Calculated properties

When zircon-type yttrium arsenate is calculated with DFT (PBE), the formation energy is -2.39 eV/atom.

When ordered CdTe0.25Se0.5S0.25 [P-42m] is calculated with DFT (r2SCAN), the formation energy is -0.70 eV/atom.

When cubic zirconium oxysulfide is calculated with DFT (LDA) (remark: doubtful: it includes the strain energy of another functional's geometry), the formation energy is -2.85 eV/atom.

When PtCoO2 delafossite is calculated with DFT (PBE) (remark: doubtful: it includes the strain energy of another functional's geometry), the formation energy is -0.81 eV/atom.

When a sheet of TiSnS3Se [Pm] (1 layer) is calculated with DFT (LDA) (remark: doubtful: it includes the strain energy of another functional's geometry), the formation energy is -0.80 eV/atom.

We ran DFT (PBE) on D019 Mg3Al and found that its formation energy is 0.01 eV/atom.

We ran AM05 on NaLi5ZnGa2 [Cm] (remark: doubtful: it includes the strain energy of another functional's geometry) and found that its formation energy is -0.08 eV/atom.

When LaB5C [P4mm] is calculated with optB88-vdW (remark: doubtful: it includes the strain energy of another functional's geometry), the formation energy is -0.35 eV/atom.

We ran DFT (PBEsol) on LiAg2 [P-3m1] and found that its formation energy is -0.11 eV/atom.

When Sb4Se3Te3 [C2/m] is calculated with PET-OMat-S+D3(BJ) (machine-learned potential), the formation energy is -0.20 eV/atom.

We ran AM05 on zinc-blende boron arsenide (remark: doubtful: it includes the strain energy of another functional's geometry) and found that its formation energy is -0.03 eV/atom.

We ran DFT (r2SCAN) on MgNi2O4 [I41/a] and found that its formation energy is -1.65 eV/atom.

When ordered Hf0.5Ti0.5Se2 [Pc] is calculated with DFT (r2SCAN) (remark: doubtful: it includes the strain energy of another functional's geometry), the formation energy is -1.23 eV/atom.

When O1-lithium titanium disulfide is calculated with DFT (PBEsol), the formation energy is -1.52 eV/atom.

When AlGaO3 [R3c] is calculated with DFT (LDA), the formation energy is -2.81 eV/atom.

When Li4InGa3Se8 [R3m] is calculated with MACE-MPA-0+D3(BJ) (machine-learned potential), the formation energy is -0.83 eV/atom.

When a sheet of delta-GaSe [P63mc] (1 layer) is calculated with DFT (LDA) (remark: doubtful: it includes the strain energy of another functional's geometry), the formation energy is -0.50 eV/atom.

When ZrSn2PtSe8 [P2/m] is calculated with PET-MAD-S 1.6+D3(BJ) (machine-learned potential), the formation energy is -0.68 eV/atom.

When zinc-blende cadmium selenide [F-43m] is calculated with DFT (LDA) (remark: doubtful: it includes the strain energy of another functional's geometry), the formation energy is -0.51 eV/atom. Experimentally, CdSe (α (hexagonal), P63mc) has a formation enthalpy of -136 kJ/mol (298 K).

We ran DFT (LDA) on ordered PtZn0.5Hg0.5Si2 [P-3m1] and found that its formation energy is -0.18 eV/atom.

When GaAl3InSb5 [Cm] is calculated with PET-OMAD-S (machine-learned potential), the formation energy is -0.10 eV/atom.

We ran DFT (PBEsol) on NaLaHfSnO6 [I-4] and found that its formation energy is -2.79 eV/atom.

We ran DFT (PBE) on ordered PbS0.5Se0.5 [R-3m] and found that its formation energy is -0.55 eV/atom.

We ran DFT (r2SCAN) on cadmium zirconate [R3c] (remark: doubtful: it includes the strain energy of another functional's geometry) and found that its formation energy is -2.75 eV/atom.